Simulation summary

Compound & Space group & Functional & Result \\
\hline
Fe$_{2}$TiIn intermetallic & P4/mmm & r2SCAN meta-GGA & indium electric field gradient (V$_{zz}$) 8.25 ×10²¹ V/m²; In-site field-gradient asymmetry parameter 0.00; In quadrupolar coupling constant C$_{Q}$ (absolute value) 154 MHz; In NQR frequency ν$_{NQR}$ (highest line) 25.7 MHz \\
Na$_{6}$MnBr$_{6}$Cl$_{2}$ & Fm$\bar{3}$m & r²SCAN+U+rVV10 & sodium electric field gradient (V$_{zz}$) -0.187 ×10²¹ V/m²; Na-site field-gradient asymmetry parameter 0.52; Na quadrupolar coupling constant C$_{Q}$ (absolute value) 0.471 MHz; Na NQR frequency ν$_{NQR}$ (highest line) 0.246 MHz; manganese electric field gradient (V$_{zz}$) 0.00 ×10²¹ V/m²; bromine electric field gradient (V$_{zz}$) 6.96 ×10²¹ V/m² \\
yttrium scandium gallium garnet (YSGG) & - & r2SCAN meta-GGA & yttrium electric field gradient (V$_{zz}$) -4.43 ×10²¹ V/m²; Y-site field-gradient asymmetry parameter 0.46; scandium electric field gradient (V$_{zz}$) -1.98 ×10²¹ V/m²; Sc-site field-gradient asymmetry parameter 0.00; Sc quadrupolar coupling constant C$_{Q}$ (absolute value) 10.6 MHz; Sc NQR frequency ν$_{NQR}$ (highest line) 2.26 MHz \\
C14H9BrN2 & P21 & r²SCAN+rVV10 & bromine electric field gradient (V$_{zz}$) 74.8 ×10²¹ V/m²; Br-site field-gradient asymmetry parameter 0.09; Br quadrupolar coupling constant C$_{Q}$ (absolute value) 558 MHz; Br NQR frequency ν$_{NQR}$ (highest line) 280 MHz \\
CsTlCdBr$_{4}$ (cesium thallium cadmium bromide) & P2$_{1}$/m & r²SCAN+rVV10 & cesium electric field gradient (V$_{zz}$) 2.80 ×10²¹ V/m²; Cs-site field-gradient asymmetry parameter 0.88; Cs quadrupolar coupling constant C$_{Q}$ (absolute value) 0.232 MHz; Cs NQR frequency ν$_{NQR}$ (highest line) 0.046 MHz; thallium electric field gradient (V$_{zz}$) -6.97 ×10²¹ V/m²; Tl-site field-gradient asymmetry parameter 0.80 \\
SrCa$_{7}$Mn$_{6}$Ti$_{2}$O$_{24}$ & Amm2 & r²SCAN+U & strontium electric field gradient (V$_{zz}$) -4.45 ×10²¹ V/m²; Sr-site field-gradient asymmetry parameter 0.42; Sr quadrupolar coupling constant C$_{Q}$ (absolute value) 32.8 MHz; Sr NQR frequency ν$_{NQR}$ (highest line) 5.39 MHz; titanium electric field gradient (V$_{zz}$) -3.20 ×10²¹ V/m²; Ti-site field-gradient asymmetry parameter 0.09 \\
ScW$_{2}$Fe$_{9}$ intermetallic & R$\bar{3}$m & r2SCAN meta-GGA & scandium electric field gradient (V$_{zz}$) 2.97 ×10²¹ V/m²; Sc-site field-gradient asymmetry parameter 0.00; Sc quadrupolar coupling constant C$_{Q}$ (absolute value) 15.8 MHz; Sc NQR frequency ν$_{NQR}$ (highest line) 3.39 MHz; tungsten electric field gradient (V$_{zz}$) 13.0 ×10²¹ V/m²; W-site field-gradient asymmetry parameter 0.00 \\
ZnGe$_{14}$Si$_{17}$ & Pm & r2SCAN meta-GGA & zinc electric field gradient (V$_{zz}$) -5.95 ×10²¹ V/m²; Zn-site field-gradient asymmetry parameter 0.97; Zn quadrupolar coupling constant C$_{Q}$ (absolute value) 17.5 MHz; Zn NQR frequency ν$_{NQR}$ (highest line) 4.66 MHz \\
C7H8MnO7 & P3221 & r²SCAN+rVV10 & manganese electric field gradient (V$_{zz}$) -5.65 ×10²¹ V/m²; Mn-site field-gradient asymmetry parameter 0.01; Mn quadrupolar coupling constant C$_{Q}$ (absolute value) 45.1 MHz; Mn NQR frequency ν$_{NQR}$ (highest line) 13.5 MHz \\
SrCu$_{2}$Al intermetallic & R3m & r2SCAN meta-GGA & strontium electric field gradient (V$_{zz}$) -7.47 ×10²¹ V/m²; Sr-site field-gradient asymmetry parameter 0.00; Sr quadrupolar coupling constant C$_{Q}$ (absolute value) 55.1 MHz; Sr NQR frequency ν$_{NQR}$ (highest line) 9.19 MHz; aluminum electric field gradient (V$_{zz}$) 2.46 ×10²¹ V/m²; Al-site field-gradient asymmetry parameter 0.00 \\
VRu$_{3}$Si$_{2}$ (vanadium ruthenium silicide) & P4/mmm & r2SCAN meta-GGA & vanadium electric field gradient (V$_{zz}$) 2.61 ×10²¹ V/m²; V-site field-gradient asymmetry parameter 0.00; V quadrupolar coupling constant C$_{Q}$ (absolute value) 3.28 MHz; V NQR frequency ν$_{NQR}$ (highest line) 0.702 MHz; silicon electric field gradient (V$_{zz}$) -0.92 ×10²¹ V/m²; Si-site field-gradient asymmetry parameter 0.00 \\
YPdCu intermetallic & P$\bar{6}$m2 & r2SCAN meta-GGA & yttrium electric field gradient (V$_{zz}$) -1.70 ×10²¹ V/m²; Y-site field-gradient asymmetry parameter 0.00; palladium electric field gradient (V$_{zz}$) 5.53 ×10²¹ V/m²; Pd-site field-gradient asymmetry parameter 0.00; Pd quadrupolar coupling constant C$_{Q}$ (absolute value) 88.2 MHz; Pd NQR frequency ν$_{NQR}$ (highest line) 26.5 MHz \\
AlSnSe$_{2}$ (aluminum tin selenide) & I4/mcm & r²SCAN+rVV10 & selenium electric field gradient (V$_{zz}$) 2.64 ×10²¹ V/m²; Se-site field-gradient asymmetry parameter 0.66 \\
Sr$_{2}$AgF$_{6}$ (strontium silver fluoride) & P$\bar{1}$ & r2SCAN meta-GGA & silver electric field gradient (V$_{zz}$) -15.6 ×10²¹ V/m²; Ag-site field-gradient asymmetry parameter 0.39; strontium electric field gradient (V$_{zz}$) 3.33 ×10²¹ V/m²; Sr-site field-gradient asymmetry parameter 0.40; Sr quadrupolar coupling constant C$_{Q}$ (absolute value) 24.5 MHz; Sr NQR frequency ν$_{NQR}$ (highest line) 4.04 MHz \\
Ba$_{5}$Al$_{5}$Bi intermetallic & P$\bar{6}$m2 & r2SCAN meta-GGA & bismuth electric field gradient (V$_{zz}$) -0.92 ×10²¹ V/m²; Bi-site field-gradient asymmetry parameter 0.00; Bi quadrupolar coupling constant C$_{Q}$ (absolute value) 9.36 MHz; Bi NQR frequency ν$_{NQR}$ (highest line) 1.56 MHz \\
CsBeUN$_{3}$ (cesium beryllium uranium nitride) & P2$_{1}$/m & r2SCAN meta-GGA & cesium electric field gradient (V$_{zz}$) -15.2 ×10²¹ V/m²; Cs-site field-gradient asymmetry parameter 0.13; Cs quadrupolar coupling constant C$_{Q}$ (absolute value) 1.26 MHz; Cs NQR frequency ν$_{NQR}$ (highest line) 0.270 MHz; beryllium electric field gradient (V$_{zz}$) -0.65 ×10²¹ V/m²; Be-site field-gradient asymmetry parameter 0.30 \\
HfZrRh & I4mm & r2SCAN meta-GGA & hafnium electric field gradient (V$_{zz}$) 7.85 ×10²¹ V/m²; Hf-site field-gradient asymmetry parameter 0.00; Hf quadrupolar coupling constant C$_{Q}$ (absolute value) 640 MHz; Hf NQR frequency ν$_{NQR}$ (highest line) 137 MHz; zirconium electric field gradient (V$_{zz}$) 2.68 ×10²¹ V/m²; Zr-site field-gradient asymmetry parameter 0.00 \\
SrCaTe$_{2}$ (strontium calcium telluride) & R$\bar{3}$m & r²SCAN+rVV10 & strontium electric field gradient (V$_{zz}$) -0.39 ×10²¹ V/m²; Sr-site field-gradient asymmetry parameter 0.00; Sr quadrupolar coupling constant C$_{Q}$ (absolute value) 2.90 MHz; Sr NQR frequency ν$_{NQR}$ (highest line) 0.483 MHz; calcium electric field gradient (V$_{zz}$) 0.155 ×10²¹ V/m²; Ca-site field-gradient asymmetry parameter 0.00 \\
indium titanate & Pnma & r2SCAN meta-GGA & titanium electric field gradient (V$_{zz}$) -6.40 ×10²¹ V/m²; Ti-site field-gradient asymmetry parameter 0.25; Ti quadrupolar coupling constant C$_{Q}$ (absolute value) 38.2 MHz; Ti NQR frequency ν$_{NQR}$ (highest line) 8.14 MHz \\
NiSbTe$_{3}$ & C2/m & r²SCAN+rVV10 & nickel electric field gradient (V$_{zz}$) 0.73 ×10²¹ V/m²; Ni-site field-gradient asymmetry parameter 0.66; Ni quadrupolar coupling constant C$_{Q}$ (absolute value) 2.87 MHz; Ni NQR frequency ν$_{NQR}$ (highest line) 1.53 MHz; antimony electric field gradient (V$_{zz}$) -11.5 ×10²¹ V/m²; Sb-site field-gradient asymmetry parameter 0.57 \\
K$_{4}$NaCuO$_{2}$S & P4/mmm & r²SCAN+rVV10 & potassium electric field gradient (V$_{zz}$) -5.35 ×10²¹ V/m²; K-site field-gradient asymmetry parameter 0.31; K quadrupolar coupling constant C$_{Q}$ (absolute value) 7.81 MHz; K NQR frequency ν$_{NQR}$ (highest line) 3.97 MHz; sodium electric field gradient (V$_{zz}$) -4.32 ×10²¹ V/m²; Na-site field-gradient asymmetry parameter 0.00 \\
Fe$_{4}$Co intermetallic & I4/mmm & r2SCAN meta-GGA & cobalt electric field gradient (V$_{zz}$) -0.50 ×10²¹ V/m²; Co-site field-gradient asymmetry parameter 0.00; Co quadrupolar coupling constant C$_{Q}$ (absolute value) 5.06 MHz; Co NQR frequency ν$_{NQR}$ (highest line) 1.08 MHz \\
Sr2CuO2(CO3) & I-42m & r²SCAN+U & strontium electric field gradient (V$_{zz}$) 2.88 ×10²¹ V/m²; Sr-site field-gradient asymmetry parameter 0.73; Sr quadrupolar coupling constant C$_{Q}$ (absolute value) 21.2 MHz; Sr NQR frequency ν$_{NQR}$ (highest line) 3.38 MHz; carbon electric field gradient (V$_{zz}$) 3.29 ×10²¹ V/m²; C-site field-gradient asymmetry parameter 0.00 \\
Mo5MnRh6 & Cmmm & r2SCAN meta-GGA & manganese electric field gradient (V$_{zz}$) 1.22 ×10²¹ V/m²; Mn-site field-gradient asymmetry parameter 0.50; Mn quadrupolar coupling constant C$_{Q}$ (absolute value) 9.71 MHz; Mn NQR frequency ν$_{NQR}$ (highest line) 2.79 MHz \\
Ag$_{6}$AlSb (silver aluminum antimonide) & P4/mmm & r2SCAN meta-GGA & aluminum electric field gradient (V$_{zz}$) -0.45 ×10²¹ V/m²; Al-site field-gradient asymmetry parameter 0.00; Al quadrupolar coupling constant C$_{Q}$ (absolute value) 1.61 MHz; Al NQR frequency ν$_{NQR}$ (highest line) 0.483 MHz; antimony electric field gradient (V$_{zz}$) 4.08 ×10²¹ V/m²; Sb-site field-gradient asymmetry parameter 0.00 \\
USiSe & I4/mmm & r2SCAN meta-GGA & silicon electric field gradient (V$_{zz}$) -8.54 ×10²¹ V/m²; Si-site field-gradient asymmetry parameter 0.52; selenium electric field gradient (V$_{zz}$) -1.44 ×10²¹ V/m²; Se-site field-gradient asymmetry parameter 0.00 \\
Tl2VCl5 & P4/mmm & r²SCAN+U+rVV10 & thallium electric field gradient (V$_{zz}$) 4.74 ×10²¹ V/m²; Tl-site field-gradient asymmetry parameter 0.43; vanadium electric field gradient (V$_{zz}$) -5.93 ×10²¹ V/m²; V-site field-gradient asymmetry parameter 0.00; V quadrupolar coupling constant C$_{Q}$ (absolute value) 7.46 MHz; V NQR frequency ν$_{NQR}$ (highest line) 1.60 MHz \\
FeF$_{2}$·2H$_{2}$O & C2/m & r²SCAN+U+rVV10 & iron electric field gradient (V$_{zz}$) 19.8 ×10²¹ V/m²; Fe-site field-gradient asymmetry parameter 0.38; oxygen electric field gradient (V$_{zz}$) -14.9 ×10²¹ V/m²; O-site field-gradient asymmetry parameter 0.63; O quadrupolar coupling constant C$_{Q}$ (absolute value) 9.21 MHz; O NQR frequency ν$_{NQR}$ (highest line) 2.59 MHz \\
K2HfCl2F4 & C2/m & r2SCAN meta-GGA & fluorine electric field gradient (V$_{zz}$) 2.69 ×10²¹ V/m²; F-site field-gradient asymmetry parameter 0.80 \\
HfZr$_{5}$N$_{4}$ (hafnium zirconium nitride) & C2/m & r2SCAN meta-GGA & hafnium electric field gradient (V$_{zz}$) -9.39 ×10²¹ V/m²; Hf-site field-gradient asymmetry parameter 0.17; Hf quadrupolar coupling constant C$_{Q}$ (absolute value) 765 MHz; Hf NQR frequency ν$_{NQR}$ (highest line) 163 MHz \\
CaPdBi intermetallic & Pnma & r2SCAN meta-GGA & calcium electric field gradient (V$_{zz}$) 0.43 ×10²¹ V/m²; Ca-site field-gradient asymmetry parameter 0.81; Ca quadrupolar coupling constant C$_{Q}$ (absolute value) 0.422 MHz; Ca NQR frequency ν$_{NQR}$ (highest line) 0.084 MHz; palladium electric field gradient (V$_{zz}$) 3.69 ×10²¹ V/m²; Pd-site field-gradient asymmetry parameter 0.17 \\
SrPdAl3 & Cmcm & r2SCAN meta-GGA & strontium electric field gradient (V$_{zz}$) -1.61 ×10²¹ V/m²; Sr-site field-gradient asymmetry parameter 0.32; Sr quadrupolar coupling constant C$_{Q}$ (absolute value) 11.9 MHz; Sr NQR frequency ν$_{NQR}$ (highest line) 1.96 MHz; palladium electric field gradient (V$_{zz}$) 3.44 ×10²¹ V/m²; Pd-site field-gradient asymmetry parameter 0.27 \\